{"compound": "ordered Hf0.5Zr0.5O2", "space_group": "Cmmm, No. 65", "system": "electrons in the conduction band", "method": "PBEsol on HSE06 bands with spin–orbit coupling", "remark": "The power factor isn't converged with the carriers' mesh of wavevectors", "a-axis conductivity mass at room temperature [m_e]": 0.59, "conductivity effective mass m*_b (300 K) [m_e]": 12, "conductivity effective mass along the c axis at room temperature [m_e]": 0.70}
{"compound": "SrIr2Zn3", "space_group": "P6/mmm, No. 191", "method": "r²SCAN", "V_zz(Ir) [×10²¹ V/m²]": -18.4, "electric field gradient asymmetry η at the iridium nucleus": 0.73, "magnitude of the Ir quadrupole coupling constant [MHz]": 364, "highest-frequency Ir NQR line [MHz]": 197}
{"compound": "La6TcCl10", "space_group": "P1, No. 1", "method": "r²SCAN+rVV10", "net magnetization [Bohr magnetons per atom]": 0.00}
{"compound": "AgCuIn2Te2Se2", "space_group": "C2, No. 5", "method": "r²SCAN+rVV10", "RMS atomic displacement (In, a axis, 298 K) [angstrom]": 0.129, "root-mean-square displacement of indium atoms along b at 298 K [angstrom]": 0.125, "rms vibrational amplitude of indium in the c direction at 298 K [angstrom]": 0.129, "RMS atomic displacement (Te, a axis, 298 K) [angstrom]": 0.126, "root-mean-square displacement of tellurium atoms along b at 298 K [angstrom]": 0.125, "rms vibrational amplitude of tellurium in the c direction at 298 K [angstrom]": 0.127}
{"compound": "Co3Ni2Ir4", "space_group": "C2/m, No. 12", "method": "r²SCAN with spin–orbit coupling", "m_orb(Ni) for M ∥ [0.14 0 1] [Bohr magnetons]": 0.059, "Ni orbital moment for magnetization along the b axis [Bohr magnetons]": 0.038}
{"compound": "La2Sc2Ge2N", "space_group": "I4/mmm, No. 139", "method": "r²SCAN", "net magnetization [Bohr magnetons per atom]": 0.00}
{"compound": "BaPtAuAl5", "space_group": "Imm2", "method": "r²SCAN", "V_zz(Pt) [×10²¹ V/m²]": 2.83, "electric field gradient asymmetry η at the platinum nucleus": 0.11}
{"compound": "Ba3EuIr2O9", "space_group": "C2/c, No. 15", "method": "r²SCAN", "V_zz(Ir) [×10²¹ V/m²]": 29.9, "electric field gradient asymmetry η at the iridium nucleus": 0.08, "magnitude of the Ir quadrupole coupling constant [MHz]": 589, "highest-frequency Ir NQR line [MHz]": 295}